Computed values

| crystal | space group | system | method | remark | E_vac − E_CBM [eV] | experiment |
|---|---|---|---|---|---|---|
| BaSiSe3 | C2/m | (001) surface, 10.7 Å film | rev-vdW-DF2 | - | 2.85 | - |
| (1 0 0) MgZn2S2Te surface | Imm2, no. 44 | 8.0 Å thin film | HSE06 | - | 3.13 | - |
| (1 0 0) SrAuP surface | I4_1md, no. 109 | 4.3 Å thin film | r2SCAN | - | 1.58 | - |
| (0 1 0) Ga2Si2O7 surface | P2_1/c, no. 14 | 4.7 Å thin film | HSEsol | - | 4.38 | - |
| Ba2SiO4 | P21/m | (010) surface, 11.4 Å film | r²SCAN+D4 | - | 1.17 | - |
| (0 0 1) hafnium oxide surface | C2/m, no. 12 | 8.1 Å thin film | HSE06 | - | 3.29 | HfO2 (phase not stated): electron affinity 2.5 eV |
| (0 1 0) CdSnAsSb surface | Cc, no. 9 | 17.9 Å thin film | r2SCAN | - | 4.37 | - |
| (1 0 0) BaMnAs2O8 surface | C2/m, no. 12 | 12.1 Å thin film | HSE06 | not the ground state | 5.41 | - |
| (11-20) Ga3AlPAs3 surface | P3m1, no. 156 | 5.9 Å thin film | HSE06 | - | 4.31 | - |
| (0 1 0) Sr2HfBiO6 surface | P2_1/c, no. 14 | 11.9 Å thin film | HSE12+SOC | doubtful: this k-mesh is coarse for a metal | 3.27 | - |
| (1 1 0) HgZnSSe surface | P222_1, no. 17 | 12.2 Å thin film | AM05 | - | 4.24 | - |
| Cs2NH5 | Cm | (010) surface, 8.8 Å film | HSE06 | - | 0.55 | - |